{"formula": "monolayer NbOI₂ in the NbOI₂-type structure", "case": "uniaxially strained by +4% along the M–O chains, halogen-bridged direction fixed, relaxation started from a polar structure", "xc": "LDA", "remark": "not checked against measurements", "2-dimensional stress along the metal–oxygen chain axis, positive when tensile [N/m]": 3.72, "2D stress along the halogen-bridged axis (tensile positive) [N/m]": 0.24}